First-principles data

NiCuAl in P63/mmc, hexagonal / r2SCAN / distance between the nearest nickel and aluminum atoms: 2.35 Å / Cu–Cu nearest-neighbor distance: 2.48 Å
La4NiCu3 in Pm, monoclinic / r2SCAN / Cu–Cu nearest-neighbor distance: 2.60 Å / distance between the nearest nickel and copper atoms: 2.63 Å / distance between the nearest lanthanum and nickel atoms: 2.87 Å / distance between the nearest lanthanum and copper atoms: 2.89 Å
SrLa3Cu2O8 in Amm2, orthorhombic / r2SCAN / distance between the nearest copper and oxygen atoms: 1.88 Å / distance between the nearest lanthanum and oxygen atoms: 2.28 Å / distance between the nearest strontium and oxygen atoms: 2.53 Å
Pb2GeS4 in P21/c, monoclinic / r²SCAN+rVV10 / distance between the nearest germanium and sulfur atoms: 2.20 Å / distance between the nearest lead and sulfur atoms: 2.82 Å
SrLa2Bi2 in P4/mbm, tetragonal / r²SCAN+rVV10 / distance between the nearest lanthanum and bismuth atoms: 3.34 Å / distance between the nearest strontium and bismuth atoms: 3.39 Å
Y6BiP2Se3 in C2/m / r²SCAN+rVV10 / distance between the nearest yttrium and phosphorus atoms: 2.77 Å / distance between the nearest yttrium and selenium atoms: 2.83 Å / distance between the nearest yttrium and bismuth atoms: 3.00 Å
C6H16Cl4MnN2 in P21/m, monoclinic / r²SCAN+rVV10 / distance between the nearest nitrogen and hydrogen atoms: 1.04 Å / distance between the nearest hydrogen and carbon atoms: 1.09 Å / distance between the nearest manganese and chlorine atoms: 2.32 Å
Eu11Zn6As12 in C2/m / r²SCAN+rVV10 / distance between the nearest zinc and arsenic atoms: 2.44 Å / As–As nearest-neighbor distance: 2.54 Å / distance between the nearest europium and arsenic atoms: 2.94 Å
Y4PdPt5 in C2/m, monoclinic / r2SCAN / distance between the nearest palladium and platinum atoms: 2.78 Å / Pt–Pt nearest-neighbor distance: 2.80 Å / distance between the nearest yttrium and platinum atoms: 2.82 Å
Y3WAl3Ge2 in P-62m, hexagonal / r2SCAN / distance between the nearest tungsten and aluminum atoms: 2.71 Å / distance between the nearest aluminum and germanium atoms: 2.75 Å / distance between the nearest yttrium and tungsten atoms: 3.00 Å
Ba2NiRuO6 in Fm-3m, cubic / r²SCAN+U / distance between the nearest ruthenium and oxygen atoms: 1.93 Å / distance between the nearest nickel and oxygen atoms: 2.08 Å / distance between the nearest barium and oxygen atoms: 2.84 Å
AgMg(SO4)2 in C2/m, monoclinic / r2SCAN / distance between the nearest sulfur and oxygen atoms: 1.45 Å / distance between the nearest magnesium and oxygen atoms: 2.00 Å / distance between the nearest silver and oxygen atoms: 2.11 Å
RbIn2PuBr6 in R3, rhombohedral / r²SCAN+U / distance between the nearest plutonium and bromine atoms: 2.88 Å / distance between the nearest indium and bromine atoms: 3.23 Å / distance between the nearest rubidium and bromine atoms: 3.36 Å
La2SbS5 in Pbam / r2SCAN / distance between the nearest antimony and sulfur atoms: 2.62 Å / distance between the nearest lanthanum and sulfur atoms: 2.87 Å
Cs3TaCl7 in P4/mbm, tetragonal / r²SCAN+rVV10 / distance between the nearest tantalum and chlorine atoms: 2.40 Å / distance between the nearest cesium and chlorine atoms: 3.43 Å
AlOsO4 in I41md, tetragonal / r2SCAN / distance between the nearest aluminum and oxygen atoms: 1.89 Å / distance between the nearest osmium and oxygen atoms: 1.93 Å